{"compound": "YAlN2", "space_group": "Pna2_1", "system": "(0 1 0) slab, 3.5 Å film", "method": "optB88-vdW", "computed minimum vertical band gap [eV]": 1.570}
{"compound": "Ba2AgHg3Ga6", "space_group": "P-6m2", "method": "HSE12s", "volume [Å³/atom]": 23.8}
{"compound": "BaAl2S4 (barium aluminum sulfide)", "space_group": "P4/nbm", "system": "(1 0 0) slab, 3.8 Å film", "method": "HISS+SOC", "ionization energy [eV]": 6.91}
{"compound": "PbCd5S3Se3", "space_group": "Cm", "system": "neutral Cd vacancy (site 3 of 5), 36-atom cell, from the pure elements", "method": "hybrid DFT (HSE06)", "defect formation energy [eV]": 3.30}